Simulation summary

A Cl–N defect pair (Cl_O–N_O) in monoclinic ZrO2 (charge +1, spin 1/2, on the O site with 3 Zr at a mean 2.09 Å and the O site with 3 Zr at a mean 2.09 Å, about C1 symmetry, nucleus: Zr with 5 O at 2.04 to 2.24 Å, 1 N at 2.16 Å and 1 Cl at 2.63 Å, 2.16 Å from the atom with the most spin) was studied in PBEsol on HSE06 geometries (remark: this charge is never the stable one; the sign means little, as η is near 1), where its ⁹¹Zr quadrupole coupling constant CQ equals -36.5 MHz. Within r²SCAN ΔSCF on HSE06 geometries, an O atom (bonded to 3 Si at 1.77 to 1.82 Å; 4.4 Å from the defect's centre; at the Si/SiO2 interface at the channel's lower face) at an O vacancy (charge +2; 2.3 Å into the amorphous SiO2 from the SiO2/Hf0.5Zr0.5O2 interface nearest the channel's lower face) in a stack of Hf0.5Zr0.5O2/SiO2 on Si(001) (remark: atoms' shifts narrowly missed their lab check; one small model of the interface; includes a wider rearrangement of the stack; atoms move off their sites) is found to have an O 1s CLS vs. the same atom with the defect absent of 2.07 eV. the aqueous reaction of HF2⁻ and NH4⁺ with Si(OH)2F-NHSiH3 (a model cluster for Si3N4) that breaks the Si–N bond (microsolvated by 3 additional H2O, c(preassociated etchant) = 1 mol/L, associative path) was studied in ωB97M-V/SMD//B3LYP-D4 (remark: this method missed its lab check), where its reactant complex (RC) electronic energy relative to infinitely separated reactants equals -42.6 kJ mol⁻¹, its electronic energy of TS1 (Si–F bond formation) relative to the isolated reactants equals -35.5 kJ mol⁻¹, its ΔEel (separated reactants → INT1 adduct) equals -63.5 kJ mol⁻¹, its ΔE_elec of the H-transfer transition state TS2 vs. separated reactants equals -48.6 kJ mol⁻¹, its relative electronic energy of the second intermediate (adduct, separated reactants set to zero) equals -83.8 kJ mol⁻¹ and its ΔE(TS3, Si–N cleavage) relative to isolated reactants equals -76.3 kJ mol⁻¹. A C–Si defect pair (C_O–Si_Hf) in ordered Hf0.5Zr0.5O2 [Pc, No. 7] (polar orthorhombic phase, Hf and Zr in alternate (001) planes, charge +1, spin 1/2, on the O site with 2 Hf and 1 Zr at a mean 2.11 Å, about C1 symmetry, nucleus: Zr with 7 O at 2.09 to 2.26 Å, 3.12 Å from the atom with the most spin) was studied in hybrid DFT (HSE06) (remark: the isotropic part is numerically unsure by about 3 MHz; the isotropic part lacks core polarization), where its A(⁹¹Zr) principal value (smallest in magnitude) equals -11.7 MHz, its A(⁹¹Zr) principal value (middle in magnitude) equals -12.0 MHz and its zirconium-91 principal hyperfine coupling (largest in magnitude) equals -17.0 MHz. Within RPBE, an isolated Al adatom on strained Ni(111) (in-plane εxx = εyy = −1.5%) is found to have a shortest interatomic distance to Ni at the top of the lowest hopping barrier of 2.31 Å, a saddle-point height over the outermost atom of the clean surface, lowest-energy hopping path of 1.87 Å, a Bader charge at the saddle point for the most favorable hop of 0.94 e and an unsigned Hirshfeld spin moment of the adatom in the transition state for the easiest hop of 0.11 μ_B. Within r²SCAN with semicore states, a Zn atom (bonded to 5 O at 2.02 to 2.20 Å) in amorphous InGaZnO_x (In/Ga/Zn molar ratio 1/2/1) (defect-free, melt-quenched sample 6) (remark: such values missed their lab check; a learned potential made the glass; the sign means little, as η is near 1) is found to have a C_Q (e²qQ/h) of ⁶⁷Zn of 8.7 MHz. Interstitial Nb diffusion in Ta5N6 [P6_3/mcm, No. 193] was studied in DFT (r2SCAN), where its Q_Bader(Nb), lowest-energy state equals 1.54 e, its Nb magnetic moment in the lowest-energy configuration equals 0 μ_B, its ground-state relaxation volume equals 8.6 Å³, its shortest Nb-N distance in the lowest-energy state equals 2.17 Å and its shortest Nb-Ta distance in the lowest-energy state equals 2.73 Å. thermal ALD of NiSi on Ni/Si-terminated NiSi(010) (axes b < a < c) from NiCp2, then Si3H8 (doses: 10 Pa for 2 s then 100 Pa for 10 s, with 5 s purges) was studied in a mean-field microkinetic model on rev-vdW-DF2 (worse than guessing on published processes) (remark: this model missed its lab check; growth from the precursor alone may be false; the model has no sink for the precursor's carbon, so any that stays limits growth; no growth of NiSi, with solid C favoured; that may be false, as this functional puts deposition too far uphill), where its net areal density of Ni atoms added per cycle at 200 °C equals 0.00 atoms/nm², its net areal density of Si atoms added per cycle at 200 °C equals 0.00 atoms/nm², its net areal density of Ni atoms added per cycle at 300 °C equals 0.00 atoms/nm², its net areal density of Si atoms added per cycle at 300 °C equals 0.00 atoms/nm², its net areal density of Ni atoms added per cycle at 400 °C equals 0.035 atoms/nm² and its net areal density of Si atoms added per cycle at 400 °C equals 0.069 atoms/nm². Within DD-PBE0 on HSE06 geometries, a Zn-for-Ti substitution (Zn_Ti) in anatase TiO2 [I4_1/amd, No. 141] (charge -1, spin 1/2, about C2v symmetry, nucleus: Zn with 6 O at 2.01 to 2.21 Å, part of the defect, 2.21 Å from the atom with the most spin) (remark: this charge is never the stable one; the isotropic part lacks core polarization) is found to have an isotropic part of the zinc-67 hyperfine coupling of -6.10 MHz and a ⁶⁷Zn anisotropic hyperfine constant b (A∥ = a + 2b) of -0.64 MHz. O interstitial near the amorphous HfO2/amorphous InGa3Zn2O8 interface (site in a-HfO2 at 0.7 Å from interface no. 1, bound to 2 O in the +2 state and to 2 Hf plus 2 Zn in the -2 state) was studied in DFT (r2SCAN) (remark: one site in one model; a metastable level in HSE06; the glass itself may hold the carrier; includes a wider rearrangement of the stack; not converged with the cell's size; the same calculation in HSE06 missed its lab check), where its (0/-1) charge transition level above the VBM of amorphous InGa3Zn2O8 equals 1.22 eV. Within LAK on r²SCAN geometries, an O atom (bonded to 4 In at 2.06 to 2.25 Å) in a-In-Zn-O (cation ratio In:Zn = 2:1) (defect-free, melt-quenched sample 4) (remark: such values missed their lab check; a learned potential made the glass; the sign means little, as η is near 1) is found to have an electric quadrupole coupling constant C_Q of the O-17 nucleus of 2.39 MHz. Within r²SCAN+rVV10//rev-vdW-DF2, the HCOOH* → HCO* + OH* step on acac-precovered Mo(321) (1.8 acac nm⁻²) (1.67 nm² cell, acac: acetylacetonate) (remark: the same calculation in rev-vdW-DF2 missed its lab check on clean surfaces' barriers; the layer has a lower arrangement that the search missed) is found to have a barrier height from the adsorbed reactant to the transition state of 0.31 eV and a reverse activation barrier from the separately adsorbed products of 2.29 eV. SiH3Cl* dissociation to SiH3* and Cl* on the Co/Si-terminated CoSi(100) surface at a preadsorbed CH2CHCH2 coverage of 3.4 nm⁻² (1.17 nm² of surface per periodic cell) was studied in rev-vdW-DF2 (remark: not checked against measurements; the layer rearranges into a higher form than its reference, and a lower one may exist; it may split as it lands), where its surface reaction energy ΔE, each adsorbate in its own cell equals -0.27 eV. Nb3B4 [Immm, No. 71] was studied in DFT (PBEsol) (remark: not checked against measurements), where its specific Sharvin conductance, (111) plane equals 0.743 ×10¹⁵ S/m² and its average Sharvin conductance per unit area over all plane orientations equals 0.731 ×10¹⁵ S/m². A Ga atom (neighbours O at 1.80, 1.86 and 1.87 Å; nearest metal Zn at 2.66 Å; 2.66 Å from the defect) with the most spin in its sphere at an O vacancy holding one H (charge 0; as H on metal; the missing O was bonded to 2 In and 2 Zn; nearest metals In at 2.0 Å, Zn at 2.2 Å, Zn at 2.2 Å, In at 2.2 Å and Ga at 2.7 Å) in amorphous InGaZnO4 of low density (5.24 g/cm³) was studied in LAK on r²SCAN geometries (remark: not checked against measurements; a learned potential made the glass; it may ionize in a larger cell; the isotropic part lacks core polarization; this form is never the stable one in HSE06), where its ⁶⁹Ga isotropic hyperfine coupling constant equals 1573 MHz, its smallest-magnitude ⁶⁹Ga A-tensor principal value equals 1500 MHz, its intermediate-magnitude ⁶⁹Ga A-tensor principal component equals 1505 MHz and its principal ⁶⁹Ga HFCC (largest in magnitude) equals 1713 MHz. the product adduct in the gas-phase ligand-exchange reaction of Ru(CH3)F4 with Al(CH3)3 to give Ru(CH3)2F3 and Al(CH3)2F (quartet electronic state) was studied in ωB97X-D3(BJ), where its Al–F distance (bond formed in the reaction) equals 1.68 Å and its Al–F Mayer BO (bond made in the reaction) equals 0.93. A Hf–vacancy defect pair (Hf_Y–V_Y) in cubic Y2O3 [Ia-3, No. 206] (charge -2, on the Y site with 6 O at 2.28 Å and the Y site with 6 O at 2.25 to 2.33 Å, atom: O with 1 Hf at 2.07 Å, 2 Y at 2.18 to 2.19 Å and 1 O at 2.69 Å, 2.1 Å from the defect) was studied in DFT (r2SCAN), where its ground-state Bader charge of O equals -1.39 e and its O Bader charge variation ΔQ with respect to the perfect lattice equals 0.08 e. Within ωB97M-V/SMD//B3LYP-D4, Ge–N bond scission in GeF3-NH2 (oxidized Ge nitride surface cluster) by aqueous HF in the presence of H3O⁺ (microsolvated by 3 additional H2O, c(preassociated etchant) = 1 mol/L, associative path) (remark: this method missed its lab check) is found to have a reactant complex (RC) electronic energy relative to infinitely separated reactants of -33.4 kJ mol⁻¹, an electronic energy of TS1 (Ge–F bond formation and H transfer) relative to the separated reactants of -28.7 kJ mol⁻¹, a ΔEel (separated reactants → INT1 adduct) of -83.3 kJ mol⁻¹, a ΔE_elec of the H-transfer transition state TS2 vs. separated reactants of -79.0 kJ mol⁻¹, a relative electronic energy of the second intermediate (adduct, separated reactants set to zero) of -126.0 kJ mol⁻¹ and an electronic energy of the third transition state relative to the separated reactants, Ge-O forms and H transfer of -116.2 kJ mol⁻¹. Si(111)-F surface with 1.7 nm⁻² of additional adsorbed F on top of one F per top Si atom (simulation cell with a 1.15 nm² cross-section parallel to the surface) was studied in HSE06//r²SCAN+rVV10 (remark: a rebuilt layer, which a real surface needn't reach; r2SCAN+rVV10 missed its lab check on level shifts), where its highest occupied state of the slab's upper half relative to the vacuum level equals -7.12 eV and its LUMO level of the upper half of the slab relative to vacuum equals -5.45 eV. H-covered GaN(10-10) at a coverage of 8.1 H atoms/nm², starting from the clean surface (simulation cell with a 0.99 nm² cross-section parallel to the surface) was studied in rev-vdW-DF2//r²SCAN+rVV10, where its modification-induced vacuum level shift, measured against the potential deep inside the slab equals -0.14 eV. The band of the rock of NH2 bonded to Hf and Si (mixed with the Si-N stretch of NH2 bonded to Hf and Si; one mode per cell) at the reacting site before the step N-HfCl2(NH2)* + NH3 → N-HfCl(NH2)2* + HCl (earlier: HfCl4 binds at N-H and loses Cl as HCl, then NH3 replaces the grafted group's Cl with NH2, releasing HCl) on (0001) face of beta-Si3N4 carrying 6.0 NH2 sites and 6.0 NH sites per nm² (cell covering 1.5 square nanometres) was studied in rev-vdW-DF2 (remark: such values missed their lab check in r2SCAN+rVV10), where its wave number (harmonic) equals 819 cm^-1. Within RPBE//rev-vdW-DF2, the bond-breaking step CF3CHO* → CF3CO* + H* on nitrogen-precovered iridium (111), 3.9 N nm⁻² (1.03 nm² of surface per periodic cell) is found to have a reverse activation barrier from the separately adsorbed products of 0.72 eV. An oxygen–silicon divacancy (V_O–V_Si) in zircon-type ZrSiO4 (charge -3, spin 1/2, about Cs symmetry, nucleus: Si with 4 O at 1.63 to 1.64 Å, 2.93 Å from the atom with the most spin) was studied in hybrid DFT (HSE06), where its ∫(ρ↑ − ρ↓) dV over the atom's Voronoi cell equals 0.007 electrons, its s contribution to the site's PAW-sphere spin magnetisation equals 0.004 electrons, its PAW-sphere p spin population of the atom equals 0.001 electrons and its d-orbital spin population in the atom's PAW sphere equals 0.002 electrons. A La-for-Ta substitution (La_Ta) in TaC [Fm-3m, No. 225] (chemical-potential range limited by precipitation of the pure elements or by vacancies forming spontaneously, without other compounds as competing phases) was studied in PBEsol on r²SCAN geometries (remark: not checked against measurements), where its La impurity formation energy in the Ta-rich limit, referenced to bulk La equals 3.31 eV and its La impurity formation energy in the C-rich limit, referenced to bulk La equals 2.88 eV. Ba on Ga's site in Ga7AlAs8 [F-43m] (an ordered alloy, on the 24g site with 4 As neighbours at a mean 2.46 Å, in the growth that favours it most, with chemical potentials relative to the elements of -2.64 eV for Ba and -0.75 eV for Ga) was studied in r²SCAN with HSE06 band edges (remark: not converged with the cell's size; not checked against measurements), where its ΔEf(q = +1) with the Fermi energy at the VBM equals 2.91 eV, its ΔEf(q = 0) with the Fermi energy at the VBM equals 3.37 eV, its ΔEf(q = -1) with the Fermi energy at the VBM equals 4.11 eV and its formation energy for EF in the middle of the band gap equals 3.36 eV. Within optB88-vdW//rev-vdW-DF2, the reaction SiCl3CH2CHCH2* → SiCl2CH2CHCH2* + Cl* on Co/Si-terminated CoSi2(110) (remark: not checked against measurements) is found to have a surface reaction energy ΔE, each adsorbate in its own cell of -0.90 eV. Be at an W site in a-W50Si20N30 (averaged over sites) was studied in DFT (r2SCAN) (remark: not checked against measurements; a learned potential made the glass; some hops differ from the host atom's; only 1 site gave a value; sites were chosen for an easy hop of the host's atom), where its binding energy to a neighboring W vacancy (positive = attractive) equals 0.12 eV and its vacancy-mechanism activation energy referenced to W self-diffusion, ΔEm − Eb with Eb positive for attraction equals -1.63 eV. Within ωB97M-V/SMD//B3LYP-D4, the aqueous cleavage of the Si-H bond in SiH(NH2)2-H (cluster model of H-rich nitride or polysilazane) by HF2⁻ (3 added explicit waters, c(etchant) = 1 mol/L, along the associative path) (remark: this method missed its lab check) is found to have a ΔG(separated reactants → reactant complex) at 25 °C of 27.9 kJ mol⁻¹, a free energy of the Si–F bond-forming transition state TS1 relative to the isolated reactants at 25 °C of 32.3 kJ mol⁻¹, a relative Gibbs energy of intermediate 1 (adduct, 25 °C, separated reactants = 0) of -24.3 kJ mol⁻¹, a TS2 free energy at 25 °C referenced to infinitely separated reactants (Si-O bond forming, 2 H transfers) of 39.8 kJ mol⁻¹, a Gibbs energy ΔG of the 2nd intermediate (addition complex) relative to the infinitely separated reactants at 25 °C of -45.4 kJ mol⁻¹ and a free energy of the third transition state (Si-H bond breaking) with respect to the isolated reactants at 25 °C of 42.9 kJ mol⁻¹. Within DFT (r2SCAN), an O atom (bonded to 2 In and 1 Ga; 2.94 Å from the defect) at interstitial H (charge -1; as a hydroxyl; nearest metals Ga at 2.1 Å, Ga at 2.3 Å, In at 2.4 Å, Zn at 2.7 Å and Zn at 3.2 Å) in amorphous InGaZnO_x (In/Ga/Zn molar ratio 2/3/1) (remark: not checked against measurements; a learned potential made the glass; the structure isn't a minimum in HSE06; metals trap two of the electrons, and in HSE06 such forms are almost never as stable as charge +1; without the cell's charged background, about 0.2 eV higher per unit of positive charge; with the core hole its sign may differ) is found to have a ΔEB(O 1s, initial state) with respect to the pristine-film O average of -0.45 eV and a change in the atom's initial-state O 1s binding energy on introducing the defect of -0.08 eV. gaseous CF2I2 (name: difluorodiiodomethane) was studied in binary-encounter-Bethe (BEB) theory on Hartree-Fock orbitals with an ωB97M-V threshold (remark: this method missed its lab check), where its peak electron-impact total ionization cross section (TICS) equals 12.6 Å². Within DFT (r2SCAN), a Ga atom (bonded to 4 O; 2.52 Å from the defect) at an O vacancy (charge +2; the missing O was bonded to 3 Ga; nearest metals Ga at 1.8 Å, Ga at 2.2 Å, Ga at 2.5 Å, Zn at 2.9 Å and Zn at 3.8 Å) in a-Ga-Zn-O (cation ratio Ga:Zn = 1:1) (remark: such values missed their lab check; a learned potential made the glass; includes a lasting rearrangement of the glass; the sign means little, as η is near 1) is found to have a C_Q (e²qQ/h) of ⁷¹Ga of 31.1 MHz and a quadrupolar asymmetry of 0.92. Within PBE0-D3(BJ)/SMD//B3LYP-D4, the aqueous cleavage of the Ga-O bond of Ga(OH)2(H2O)-OZn(OH)(H2O)2 (a cluster model of an oxide of In, Ga, Zn or Sn, such as IGZO or ITO) by oxalic acid (3 further explicit waters, etchant at 1 mol/L, an alternative to the lowest path found, a path on which the metal first binds the new group) (remark: this method missed its lab check; rough, as a constrained structure stands in for a saddle; the metal has fewer neighbors than in many solids, so may react far more easily than its film; the metal may hold too few waters; ωB97M-V's barriers on metals are below measured ones; forms with a further bridge, which can be much lower, were left out) is found to have a ΔG‡ at 25 °C (maximum rise in G from the reactants or any prior minimum) of 41.0 kJ mol⁻¹.